Computed values

According to r2SCAN on HSE06 geometries, V_Al-Hᵢ in AlN (charge 0, spin 1, about Cs symmetry, nucleus: Al with 4 N at 1.84 to 1.92 Å, 4.55 Å from the atom with the most spin) (remark: the isotropic part lacks core polarization) has an isotropic ²⁷Al hyperfine coupling a of -5.46 MHz and an axial ²⁷Al hyperfine coupling b (A∥ = a + 2b) of 0.54 MHz.
According to r2SCAN on HSE06 geometries, N_O-Hᵢ in α-Al₂O₃ (charge +1, spin 1/2, about C1 symmetry, nucleus: Al with 5 O at 1.82 to 2.01 Å and 1 N at 2.18 Å, 2.18 Å from the atom with the most spin) (remark: the isotropic part lacks core polarization) has an isotropic ²⁷Al hyperfine coupling a of -14.9 MHz and an axial ²⁷Al hyperfine coupling b (A∥ = a + 2b) of 1.74 MHz.